α-cristobalite SiO2(101) surface with a single-silanol density of 4.9 nm⁻², reaction Hf-O-H* + ZrCl4 → Hf-O-ZrCl3* + HCl (next cycle's ligand exchange; following O-H* + HfCl4 → O-HfCl3* + HCl and then O-HfCl3* + H2O → O-HfCl2(OH)* + HCl and then O-HfCl2(OH)* + H2O → O-HfCl(OH)2* + HCl and then O-HfCl(OH)2* + H2O → O-Hf(OH)3* + HCl; the grafted Hf is bonded to one O and one OH of the surface), surface supercell of 1.63 nm² / r²SCAN+rVV10 / zero-point correction to the activation barrier (from the adsorbed state) -0.09 eV / zero-point correction to the adsorption energy before reaction 0.02 eV
V_Ga close to the coherent In0.5Ga0.5As/InP(001) heterointerface, In0.5Ga0.5As strained to InP, 5.2 Å inside the In0.5Ga0.5As layer from interface no. 1, 4-fold As coordination / HSE06 hybrid DFT (remark: one site in one model; the defect moves or rebonds away from this site; a broken-symmetry spin state; this method missed its lab check) / effective correlation energy U (charge -1) -0.31 eV
the aqueous cleavage of the Si-O bond of Si(NH2)3-OSiH3 (a cluster model of silicon oxynitride) by H2PO4⁻, 3 further explicit waters, etchant at 1 mol/L, associative path / PBE0-D3(BJ)/SMD//B3LYP-D4 (remark: this method missed its lab check; probably overstates the barrier, as another protonated group would leave first) / Gibbs energy barrier at 25 °C (largest rise from the reactants or any minimum reached first) 93.7 kJ/mol / log10 of the Eyring rate per bond in s⁻¹ (25 °C, 1 mol/L of etchant) -3.6
β-ZrF4(100) with one additional formula unit of ZrF4, ligand transfer F* + HBr → Br* + HF, which hands Br to the added Zr atom (originally bonded to 6 F), cell area 1.54 nm² / transition-state theory on ωB97M-V//r²SCAN+rVV10 (remark: r2SCAN+rVV10 missed its lab check on barriers; the products lie above the transition state) / log10 of the rate of crossing the barrier in s⁻¹ (from the gas at 1 Torr, per free site, 150 °C) 1.7 / log10 of the rate of crossing the barrier in s⁻¹ (from the gas at 1 Torr, per free site, 250 °C) 1.8 / log10 of the rate of crossing the barrier in s⁻¹ (from the gas at 1 Torr, per free site, 350 °C) 1.8 / log10 of the rate constant of crossing the barrier in s⁻¹ (from the adsorbed state, 150 °C) 8.2 / log10 of the rate constant of crossing the barrier in s⁻¹ (from the adsorbed state, 250 °C) 9.1 / log10 of the rate constant of crossing the barrier in s⁻¹ (from the adsorbed state, 350 °C) 9.7